Calculations on a freestanding Hf₀.₅Zr₀.₅O₂ membrane with (101) faces and 8 cation layers, derived from the polar oIII polymorph (Pca2_1) (c is the polar axis, cation planes alternate between Hf and Zr, top and bottom surfaces each carry 3 excess O as peroxide per cell (37 Å²)) with r2SCAN+rVV10 (remark: not checked against measurements) yield an ECoN in cation layer 1 (numbered from the positive face of the polarization) of 6.5, an ECoN in cation layer 2 (numbered from the positive face of the polarization) of 7.1, an ECoN in cation layer 3 (numbered from the positive face of the polarization) of 6.4, an ECoN in cation layer 4 (numbered from the positive face of the polarization) of 6.1, an ECoN in cation layer 5 (numbered from the positive face of the polarization) of 6.3 and an ECoN in cation layer 6 (numbered from the positive face of the polarization) of 6.6.